First-principles data

When the lanthanum tin nitride La10Sn4N3 (space group I4/mmm) is calculated with r²SCAN, the interband contribution to ε_2 at 0.5 eV is 42, the interband contribution to ε_2 at 0.75 eV is 23, the interband contribution to ε_2 at 1 eV is 14, the interband contribution to ε_2 at 1.25 eV is 12, the interband contribution to ε_2 at 1.5 eV is 15 and the interband contribution to ε_2 at 2 eV is 14. When Sc8AsTe4Se3 (space group R-3m) is calculated with r²SCAN, the interband contribution to ε_2 at 3 eV is 5.4 and the interband contribution to ε_2 at 5 eV is 8.3. When intermetallic RhAl5 (space group Pmma) is calculated with r²SCAN, the interband contribution to ε_2 at 3 eV is 15 and the interband contribution to ε_2 at 5 eV is 6.1. When Ti2MnRh2CuAl2 (space group P-4m2) is calculated with r²SCAN, the interband contribution to ε_2 at 3 eV is 20 and the interband contribution to ε_2 at 5 eV is 11. When AgBiSbS4 (space group Imma) is calculated with r2SCAN+rVV10, the interband contribution to ε_2 at 0.5 eV is 5.2, the interband contribution to ε_2 at 0.75 eV is 4.7, the interband contribution to ε_2 at 1 eV is 0.78, the interband contribution to ε_2 at 1.25 eV is 1.7, the interband contribution to ε_2 at 1.5 eV is 1.6 and the interband contribution to ε_2 at 2 eV is 2.7. When Zr2As3Se (space group P4mm) is calculated with r²SCAN, the interband contribution to ε_2 at 0.5 eV is 7.3, the interband contribution to ε_2 at 0.75 eV is 8.3, the interband contribution to ε_2 at 1 eV is 11, the interband contribution to ε_2 at 1.25 eV is 15, the interband contribution to ε_2 at 1.5 eV is 21 and the interband contribution to ε_2 at 2 eV is 20. We ran r²SCAN on Pd6Si (space group Cmcm) and found that its interband contribution to ε_2 at 0.5 eV is 88, its interband contribution to ε_2 at 0.75 eV is 62, its interband contribution to ε_2 at 1 eV is 44, its interband contribution to ε_2 at 1.25 eV is 37, its interband contribution to ε_2 at 1.5 eV is 30 and its interband contribution to ε_2 at 2 eV is 20. When Pd5Ag2Au2 (space group P-1) is calculated with r²SCAN, the interband contribution to ε_2 at 3 eV is 11 and the interband contribution to ε_2 at 5 eV is 5.0. We ran r²SCAN on the cerium molybdenum nitride CeMoN3 (space group Pnma) and found that its interband contribution to ε_2 at 3 eV is 12 and its interband contribution to ε_2 at 5 eV is 5.5. When Ag4AuSn (space group Amm2) is calculated with r²SCAN, the interband contribution to ε_2 at 0.5 eV is 91, the interband contribution to ε_2 at 0.75 eV is 95, the interband contribution to ε_2 at 1 eV is 46, the interband contribution to ε_2 at 1.25 eV is 34, the interband contribution to ε_2 at 1.5 eV is 21 and the interband contribution to ε_2 at 2 eV is 11. We ran r²SCAN on CaRhPtSi2 (space group I-4m2) and found that its interband contribution to ε_2 at 3 eV is 10 and its interband contribution to ε_2 at 5 eV is 6.0. We ran r²SCAN on ScPdPtAl (space group F-43m) and found that its interband contribution to ε_2 at 3 eV is 5.8 and its interband contribution to ε_2 at 5 eV is 7.8. When ScSe2S (space group Cmcm) is calculated with r2SCAN+rVV10, the interband contribution to ε_2 at 0.5 eV is 12, the interband contribution to ε_2 at 0.75 eV is 19, the interband contribution to ε_2 at 1 eV is 14, the interband contribution to ε_2 at 1.25 eV is 6.4, the interband contribution to ε_2 at 1.5 eV is 3.8 and the interband contribution to ε_2 at 2 eV is 2.6. When the cesium silver palladium chloride Cs3Ag2PdCl9 (space group P-3m1) is calculated with r2SCAN+rVV10, the interband contribution to ε_2 at 3 eV is 0.54 and the interband contribution to ε_2 at 5 eV is 0.67. When intermetallic LaFeGa3 (space group Pm-3m) is calculated with r²SCAN, the interband contribution to ε_2 at 0.5 eV is 26, the interband contribution to ε_2 at 0.75 eV is 39, the interband contribution to ε_2 at 1 eV is 35, the interband contribution to ε_2 at 1.25 eV is 26, the interband contribution to ε_2 at 1.5 eV is 27 and the interband contribution to ε_2 at 2 eV is 19. We ran r²SCAN on CuCoIrS4 (space group Imma) and found that its interband contribution to ε_2 at 0.5 eV is 29, its interband contribution to ε_2 at 0.75 eV is 13, its interband contribution to ε_2 at 1 eV is 5.9, its interband contribution to ε_2 at 1.25 eV is 7.8, its interband contribution to ε_2 at 1.5 eV is 9.0 and its interband contribution to ε_2 at 2 eV is 11.